Task: estimate the PBE result for Cu11Pd6Ce2 (R-3m, No. 166).
Answer: largest atom-resolved magnetic moment 0.73 Bohr magnetons, magnetisation μ0M 0.06 T, magnitude of the spin polarisation of the Fermi-level density of states 57 % and energy gain of the FM state over the most stable alternative spin configuration 3 meV per magnetic atom

Q: What does r2SCAN+U give for OsFeO4 (I41md, No. 109)?
A: The largest atom-resolved magnetic moment is 3.90 Bohr magnetons, the magnetisation μ0M is 0.00 T and the energy gain of the FM state over the most stable alternative spin configuration is -110 meV per magnetic atom.

Q: What does PBE give for BeRb2F4 (P-3m1, No. 164)?
A: The calculated minimum vertical gap between the valence and conduction bands is 5.88 eV.

Task: estimate the r²SCAN result for Sn7Cd3Au3 (P3m1, No. 156).
Answer: calculated E_gap 0.00 eV

Task: estimate the r2SCAN+rVV10 result for CsRbSnI6 (P-4n2).
Answer: E_form -1.04 eV/atom

Task: estimate the r²SCAN result for ThPdAl (P-62m).
Answer: bulk modulus 111 GPa

Task: estimate the r2SCAN+U result for VO2(M1) (P21/c, No. 14).
Answer: D_calc 4.64 g cm⁻³ and energy above the lowest-energy combination of other phases -9 meV per atom
As measured, it has a density of 4.68 g/cm³.

Task: estimate the r²SCAN result for Li4MnCrN4 (Pmmn).
Answer: D_calc 3.17 g cm⁻³, energy above the lowest-energy combination of other phases 24 meV per atom and cohesive energy (E_coh) 3.95 eV/atom

Task: estimate the HSE06 result for Hf2Li2Cs3Cl13 (C2, No. 5).
Answer: calculated minimum vertical gap between the valence and conduction bands 4.34 eV

Q: What does r2SCAN+U give for NaFe2Mo3O12 (P-1)?
A: The E_form is -1.92 eV/atom.

Q: What does r²SCAN give for U5C2OS2 (R3m)?
A: The volume is 17.9 Å3/atom.

Q: What does r²SCAN give for CdMgRb2F6 (P4/mmm, No. 123)?
A: The D_calc is 4.55 g cm⁻³ and the cohesive energy (E_coh) is 4.06 eV/atom.